Simulation summary

DFT-r2SCAN predicts that RhPd2Pt5 [Fmmm] has a density of states at the Fermi level of 1.10 per eV per atom.

DFT-r2SCAN predicts that Ca2 Ge1 Pd6 [R-3m] has a density of states at the Fermi level of 0.22 per eV per atom.

DFT-r2SCAN predicts that H4 Li2 Rh1 [I4/mmm] has a density of states at the Fermi level of 0.057 per eV per atom.

DFT-r2SCAN gives Ge3 Ir4 Y2 Zr1 [P-4m2] a density of states at the Fermi level of 0.41 per eV per atom.

r2SCAN+rVV10 predicts that Ba1 La2 O2 [I4/mmm] has a density of states at the Fermi level of 0.51 per eV per atom.

DFT-r2SCAN gives P1 Sc3 Se2 [C2/m] a density of states at the Fermi level of 0.47 per eV per atom.

DFT-r2SCAN predicts that Ce1 H5 Mn1 [Cmcm] has a density of states at the Fermi level of 0.15 per eV per atom.

DFT-r2SCAN gives La4ZnSi3 [Pmm2] a density of states at the Fermi level of 0.50 per eV per atom.

DFT-r2SCAN gives C1 P3 S3 Sc8 [R-3m] a density of states at the Fermi level of 0.49 per eV per atom.

DFT-r2SCAN predicts that Ba4Ag3 [R-3m] has a density of states at the Fermi level of 0.90 per eV per atom.

DFT-r2SCAN predicts that Cu1 Pd2 Zn3 Zr3 [P-62m] has a density of states at the Fermi level of 0.64 per eV per atom.

DFT-r2SCAN predicts that Al1 Ni3 Pt4 [I4/mmm] has a density of states at the Fermi level of 0.79 per eV per atom.

DFT-r2SCAN predicts that Al1 Cu2 Hf2 In1 Ni2 [P-4m2] has a density of states at the Fermi level of 0.39 per eV per atom.

DFT-r2SCAN gives Sc1 Ti5 Zn6 [C2/m] a density of states at the Fermi level of 0.32 per eV per atom.

r2SCAN+rVV10 gives Ba2NiAuAs2 [P-6m2] a density of states at the Fermi level of 0.40 per eV per atom.

DFT-r2SCAN predicts that Au1 Pd2 Y3 [Cmmm] has a density of states at the Fermi level of 0.63 per eV per atom.

DFT-r2SCAN gives skutterudite rhodium triantimonide a density of states at the Fermi level of 0.003 per eV per atom.

DFT-r2SCAN predicts that Ba1 Ga1 Pt2 Zn1 [I-4m2] has a density of states at the Fermi level of 0.44 per eV per atom.

DFT-r2SCAN gives Au8 Mg1 Zn2 [C2/m] a density of states at the Fermi level of 0.23 per eV per atom.

DFT-r2SCAN predicts that Nb1 Pd1 Ti1 [P4/nmm] has a density of states at the Fermi level of 0.89 per eV per atom.

DFT-r2SCAN predicts that Ge2 Ir1 Pt1 [Pmc21] has a density of states at the Fermi level of 0.14 per eV per atom.

DFT-r2SCAN predicts that Co1 Mg1 Sn4 [I4/mcm] has a density of states at the Fermi level of 0.29 per eV per atom.

DFT-r2SCAN gives Ag4 In1 Sn3 Sr2 [P-4m2] a density of states at the Fermi level of 0.42 per eV per atom.

DFT-r2SCAN gives Al5 La1 Pd3 [Cmcm] a density of states at the Fermi level of 0.38 per eV per atom.

DFT-r2SCAN gives Co1 In1 Ti1 [Cmcm] a density of states at the Fermi level of 0.38 per eV per atom.

r2SCAN+rVV10 gives PrBi [Fm-3m] a density of states at the Fermi level of 0.12 per eV per atom.

DFT-r2SCAN gives Ni4 Y3 Zn4 [Immm] a density of states at the Fermi level of 0.50 per eV per atom.

DFT-r2SCAN gives Au3 Ba2 Ca2 [C2/m] a density of states at the Fermi level of 0.58 per eV per atom.

DFT-r2SCAN predicts that Cu1 P1 [Cmcm] has a density of states at the Fermi level of 0.29 per eV per atom.

DFT-r2SCAN predicts that HfTi2Ni3PdAs4 [Pm] has a density of states at the Fermi level of 0.19 per eV per atom.

DFT-r2SCAN gives Co5 Ga3 Ge2 [Cmcm] a density of states at the Fermi level of 0.52 per eV per atom.

DFT-r2SCAN predicts that AuBe5-type ZrNi5 [F-43m] has a density of states at the Fermi level of 0.68 per eV per atom.